clean GaAs(111)B(2×2) slab, reaction Zn(C2H5)2(g) → ZnC2H5* + C2H5* (dissociative adsorption) at two atoms of one trimer (bare As and bare As), surface cell area 1.66 nm²; r2SCAN+rVV10; transition-state interatomic distance of the Zn–As bond made in the reaction: 3.15 Å; transition-state interatomic distance of the C–As bond made in the reaction: 2.35 Å; R(Zn-C) in the transition-state geometry, bond broken: 2.25 Å; lower bound on the imaginary frequency of the transition state: 146 cm-1